Computed values

1. non-crystalline HfO<sub>2</sub> with 6.7 surface OH groups per square nanometer, reaction O-H* + HfCl4 → O-HfCl3* + HCl at a full inhibitor layer of 1,2-ethanedithiol (bound by ethanedithiol + OH* → C2H5S2* + H2O; 3.3 per nm²), supercell area of 1.19 nm²: HSE06-D3(BJ)//r²SCAN+rVV10 (remark: not checked against measurements; an unconfirmed saddle; one patch of a glass that a learned potential made) TS energy relative to separated reactants -0.13 eV, E<sub>a</sub> from the adsorbed state 1.14 eV, increase in TS energy caused by the inhibitor, relative to the uninhibited surface, each at its best site 1.63 eV
2. clean W(110) surface, reaction [C4H9S]* + Hf(NMe2)4 → NMe2* + [C4H9S]Hf(NMe2)3 (Hf(NMe2)4 = tetrakis(dimethylamido)hafnium) at a full inhibitor layer of butanethiol (bound by BuSH → C4H9S* + ½ H2; 6.1 per nm²), less one molecule per cell,, supercell area of 1.48 nm²: rev-vdW-DF2//r²SCAN+rVV10 (remark: not checked against measurements; from a constrained structure, not a true saddle; the reference layer relaxed to a lower form) TS energy relative to separated reactants 5.26 eV, E<sub>a</sub> from the adsorbed state 5.82 eV